Crystal  Space group  Case  Method  E_strain [meV/atom]  avg. in-plane stress (+ = tension) [GPa]
Ag3Cd  P6_3/mmc, no. 194  ε_biax = +0.75% in the (0001) plane  CHGNet 0.3.0 (machine-learned potential)  0.487  0.521